InGaZnO4 (amorphous), O atom (neighbours In at 2.09 Å (which has 5 O), In at 2.10 Å (5 O), In at 2.14 Å (5 O); 2.63 Å from the defect) at an O vacancy (charge +2; the missing O was bonded to 2 In and 2 Zn; nearest metals Zn at 2.2 Å, In at 2.4 Å, In at 2.4 Å, Ga at 3.0 Å and Zn at 3.5 Å)
functional: r2SCAN with half a core hole
remark: such values missed their lab check; a learned potential made the glass; includes a lasting rearrangement of the glass
O K-edge NEXAFS onset shift referenced to the same atom without the defect: -0.37 eV
O K-edge NEXAFS centroid shift referenced to the same atom without the defect: 0.11 eV

amorphous indium gallium zinc oxide with an atomic ratio of In:Ga:Zn = 2:1:1, H on metal at interstitial H (charge -1)
functional: r²SCAN
remark: such values missed their lab check, which had only other elements; a learned potential made the glass; some sites include a lasting rearrangement of the glass; most sites probably have a lower form
size of the quadrupole coupling C_Q of ²H (mean over the 5 sites where it's bonded to 1 In and 1 Ga): 0.052 MHz
size of the quadrupole coupling C_Q of ²H (mean over the 5 sites where it's bonded to 1 In and 1 Zn): 0.058 MHz

one Cu adatom on free-standing graphene with a ring vacancy, i.e. six atoms of one hexagon missing, at the relaxed adatom position
functional: r2SCAN+rVV10
remark: this method missed its lab check
perpendicular distance from the mid-plane of the sheet: 0.00 Å

sulfur substituted for silicon at the coincidence interface between silicon-terminated CoSi2(111) and ruthenium (0001), 1 solute per 0.86 nm², 7:13 surface unit cell match, twist angle 5.2°, Ru strain 2% and 2%
functional: RPBE
remark: the same calculation in r2SCAN missed its lab check; an idealized interface, with no sites tried inside the Ru; the conductor would break within itself first
solute-induced change in the work of separation per solute atom in the Rice-Wang model, solute on the Ru side after fracture (negative = embrittling): -2.00 eV

amorphous Ga-Zn oxide (Ga:Zn = 1:5), O atom (bonded to 4 Zn; 3.01 Å from the defect) at an O vacancy holding two H (charge +2; as one H on metal and a hydroxyl; the missing O was bonded to 4 Zn; nearest metals Zn at 2.1 Å, Zn at 2.2 Å, Zn at 2.3 Å, Zn at 2.8 Å and Zn at 3.7 Å)
functional: LAK on r2SCAN geometries
remark: such values missed their lab check; a learned potential made the glass
oxygen-17 quadrupolar coupling C_Q: -2.45 MHz

Ru(0001)/F/Ru(0001) sandwich (hcp Ru, 3.5 F atoms per nm²), layers listed bottom to top, close-packed directions aligned
functional: r²SCAN
remark: an idealized interface
q_Bader(F), interlayer average: -0.65 e
minimum F-Ru distance: 2.04 Å

AlN(0001) with 75% of the surface Al atoms bearing NH2 and 25% bearing NH3, reaction N-H* + Ru(tmm)(CO)3 → N-Ru(CO)3(tmm·H)* (with one of the surface's NH2 pulled off it and onto the Ru in the product's settled form, so that the unit has no bond to the surface; Ru(tmm)(CO)3 = tricarbonyl(trimethylenemethane)ruthenium), A = 1.00 nm² per cell
functional: r2SCAN+rVV10
remark: this method missed its lab check on barriers; a lower path may exist; other bonds change too; the polar slab has an unscreened field
activation barrier relative to the adsorbed state: 2.57 eV
ETS relative to the separated reactants: 2.04 eV

rutile-structured TiO2 with Ti-site co-substitution of 1 Al and 1 Ta per 8-f.u. supercell, film orientation: (101), in-plane lattice: clamped to IrO2, space group: P1, configuration: lowest in energy found, axes: ideal rutile cell
functional: PBEsol on r2SCAN+rVV10 geometries
remark: not checked against measurements; for one orientation of the dopants
average Born effective charge of Ta along the a axis: 7.28 e
mean Born effective charge Z*bb of Ta: 7.02 e
average Born effective charge of Ta along the c axis: 8.59 e
average Born effective charge of O along the a axis: -3.00 e
mean Born effective charge Z*bb of O: -2.87 e
average Born effective charge of O along the c axis: -3.40 e

Co interstitial in hydrogenated amorphous silicon nitride (a-SiN:H, 20 at.% H), q = 0, ensemble mean over amorphous models, lowest-energy site in each
functional: r²SCAN
remark: the glass is a bond-switching model
q_Bader(Co): 0.20 e
total magnetization: 1 μ_B

Cu (Fm-3m), large monolayer island on the (100) surface, unreconstructed, Wulff shape at 0 K from the step along [010] and the step along [011]
functional: r2SCAN+rVV10 on rescaled PBEsol geometries
remark: this method missed its lab check
greatest island width divided by narrowest island width: 1.30
total length of steps along [010], normalized to the island perimeter: 12 %
total length of steps along [011], normalized to the island perimeter: 88 %

gaseous BHFCl, name: chlorofluoroborane
functional: binary-encounter-Bethe (BEB) theory on Hartree-Fock orbitals with an ωB97M-V threshold
remark: not checked against measurements
Maxwellian EII rate coefficient at kT_e = 2 eV: 5e-17 m³/s
Maxwellian EII rate coefficient at kT_e = 3 eV: 5.9e-16 m³/s
Maxwellian EII rate coefficient at kT_e = 5 eV: 5.1e-15 m³/s
Maxwellian EII rate coefficient at kT_e = 10 eV: 3.3e-14 m³/s

amorphous SiO2 with 4.1 OH per nm², reaction O-[C3H9Si]* + SiH2(NEt2)2 → O-SiH2(NEt2)* + [C3H9Si]NEt2 (SiH2(NEt2)2 = bis(diethylamino)silane) at a full inhibitor layer of (dimethylamino)trimethylsilane (bound by SiMe3(NMe2) + H* → SiC3H9* + C2H7N; 2.8 per nm²), less one molecule per cell,, 1.45 nm² cell
functional: optB88-vdW//r2SCAN+rVV10
remark: not checked against measurements; from a constrained structure, not a true saddle; one patch of a glass that a learned potential made; the slab has a lower form
ETS relative to the separated reactants: 1.22 eV
activation barrier relative to the adsorbed state: 2.23 eV